DFT results

According to r²SCAN, TlIr<sub>8</sub>W [#139] has a density of 19.99 g/cc, a cohesive energy of 6.74 eV atom⁻¹ and a DOS at E<sub>F</sub> of 0.68 per eV per atom.

According to r²SCAN, RaGe<sub>4</sub>O<sub>9</sub> [#188] has a density of 5.43 g/cc, a formation energy with respect to competing phases of 17 meV/atom and a cohesive energy of 5.10 eV atom⁻¹.

At the r2SCAN+rVV10 level, Sc<sub>22</sub>MnGdTe<sub>12</sub>Se<sub>24</sub> [#25] (remark: the magnetic order is undecided) shows a net magnetic moment μ of 0.18 μB per atom.

At the r2SCAN+rVV10 level, NaGe30MoTe8Se24 [R3m] shows an incompressibility of 36 GPa.

According to r²SCAN, the (106) surface of FeRh [P4/nmm] has a workfunction of 4.78 eV.

At the HSE06 level, V<sub>3</sub>InO<sub>9</sub> [#15] shows a calculated band-gap energy of 4.20 eV.

According to r2SCAN+rVV10, the (111) surface of ScIn22MoSe30S6 [Cm] (remark: perhaps lowered by a distortion) has an E<sub>surf</sub> of 0.50 J/m^2.

At the r²SCAN level, Ta<sub>5</sub>LuC<sub>6</sub> [#12] shows a density of 13.90 g/cc, a formation energy with respect to competing phases of -17 meV/atom, a cohesive energy of 8.21 eV atom⁻¹ and a DOS at E<sub>F</sub> of 0.26 per eV per atom.

At the r2SCAN+rVV10, for its lowest face level, InZn<sub>2</sub>HgNaTe<sub>5</sub> [#19] shows an E<sub>surf</sub> of 0.35 J/m^2 and a surface IP of 5.06 eV.

According to r2SCAN+rVV10, Ga<sub>3</sub>InSb<sub>4</sub> (210) [#215] has an E<sub>surf</sub> of 0.76 J/m^2.

At the r2SCANh level, CsCa7W8O31F [P1] shows a net magnetic moment μ of 0.00 μB per atom.

According to HSE06, Ba<sub>3</sub>CoC<sub>3</sub>N<sub>3</sub> [#176] has a calculated minimum direct band gap of 1.75 eV.

At the QSGW level, Mg<sub>2</sub>ScO<sub>5</sub>B [#55] shows a calculated band-gap energy of 9.58 eV.

At the r²SCAN level, BaCaZn$_{2}$Ga$_{2}$O$_{7}$ [Pc] shows a mean atomic volume of 13.7 Å^3/atom.

According to r2SCAN+rVV10, SnCdS<sub>2</sub> [#166] has a density of 5.53 g/cc, a formation energy with respect to competing phases of 85 meV/atom and a cohesive energy of 3.31 eV atom⁻¹.

According to r²SCAN, Mg<sub>2</sub>GeSiN<sub>4</sub> [#31] has a net magnetic moment μ of 0.00 μB per atom.

At the HSE06 level, Y2HgSe2S2 [P-3m1] shows a calculated band-gap energy of 2.67 eV.

According to PBEsol, Ni<sub>12</sub>WGe<sub>3</sub> [#229] has a density of 10.33 g/cc, a formation energy with respect to competing phases of 20 meV/atom and a DOS at E<sub>F</sub> of 0.58 per eV per atom.

At the r2SCAN+U level, FeKGe<sub>2</sub>SiO<sub>8</sub> [#2] shows a shear modulus of elasticity of 20 GPa and an elastic modulus (E) of 53 GPa.

At the r²SCAN level, Cr<sub>5</sub>B<sub>4</sub> (110) [#131] shows an E<sub>surf</sub> of 2.72 J/m^2.

At the the study of adsorption in the RPA (on RPBE's orbitals and structures) level, TiScN<sub>2</sub> (10-14) [#166] (sites: 2) shows a random-phase approximation (RPA) energy of atop-bound H minus that at its lowest-energy alternative site of 0.20 eV.

At the HSE06 level, W2MoTe6 [Cm] shows a calculated minimum direct band gap of 1.40 eV and a calculated E<sub>gap</sub> with SO coupling of 1.06 eV.

According to r²SCAN, LuPt2Cu [P4/mmm] has a net magnetic moment μ of 0.00 μB per atom.

At the r²SCAN level, Zn<sub>2</sub>SiO<sub>4</sub>-II shows a shear modulus of elasticity of 47 GPa and an elastic modulus (E) of 127 GPa.

According to HSE06, WMn<sub>2</sub>Si [#225] has a calculated band-gap energy of 0.00 eV.

At the r²SCAN level, NiAs-type BiPt (11-20) (remark: on (11−20), nearest to Pt) shows a dissociation barrier of adsorbed H<sub>2</sub>S (r2SCAN) of 0.22 eV, an E<sub>TS</sub>(H<sub>2</sub>S dissociation, r²SCAN) of -0.03 eV and an adsorption energy ΔE<sub>ads</sub> of H<sub>2</sub>S dissociated into neighboring fragments, calculated with r2SCAN of -0.91 eV.

At the r²SCAN level, CuBa<sub>2</sub>Ra<sub>2</sub>AsS<sub>3</sub> [#194] shows an incompressibility of 46 GPa.

According to r2SCAN+rVV10, CsHf3ZrN5 [R3m] has a shear modulus of elasticity of 100 GPa and an elastic modulus (E) of 251 GPa.

At the r²SCAN level, AlCo (210) [#198] shows an E<sub>surf</sub> of 2.14 J/m^2.

According to HSE06, double perovskite MnCoLu<sub>2</sub>O<sub>6</sub> has a formation energy per atom of -2.68 eV atom⁻¹.

According to r²SCAN, Ni<sub>6</sub>Fe<sub>3</sub>H<sub>8</sub> [#12] has an incompressibility of 79 GPa.

At the r²SCAN level, PtSr<sub>4</sub>O<sub>6</sub> [#64] shows a density of 6.45 g/cc, a formation energy with respect to competing phases of 42 meV/atom and a cohesive energy of 5.17 eV atom⁻¹.